SOGGA11 predicts that orthorhombic BaGeAsP [I212121] has a calculated band gap of 0.3 eV. r2SCAN gives tetragonal Fe3Pt2Pd2Ni3 [P4mm] a density of states N(E) averaged over approximately EF ± 0.4 eV of 0.794 states/eV per atom, a spin polarization near the Fermi level of -58.77 % and a highest spin magnetic moment among all atomic sites of 3.195 μB. HSE06 predicts that orthorhombic Al3B2As5 [Imm2] has a formation enthalpy of -0.3 eV atom⁻¹. r2SCAN+D3(BJ)-ATM gives a Bi-for-Se substitution (next to 3 Cd and 1 Ga) in monoclinic AgCd2GaS2Se2 [Cm] (1 in 8) (remark: doubtful: it includes the strain energy of another functional's geometry) a substitutional energy of 2.5 eV. PET-OMat-S (machine-learned potential) predicts that the (110) surface of Li4UO5 [I4/m] (14.2 Å film) has an E_surf of 0.5 J/m2. PBEsol gives a monoclinic PdNi4(0 0 1) slab [C2/m] (5.3 Å film) an E_surf of 2.8 J/m2. HSE06 predicts that a C14 Laves phase ScTc2(10-10) slab (9.0 Å film) (remark: doubtful: it includes the strain energy of another functional's geometry) has an E_surf of 2.2 J/m2. PBEsol gives Ru4Ir4Ni [I4/mmm] (remark: without LO-TO splitting) a highest phonon wavenumber at q = 0 (without LO–TO splitting) of 248 cm⁻¹.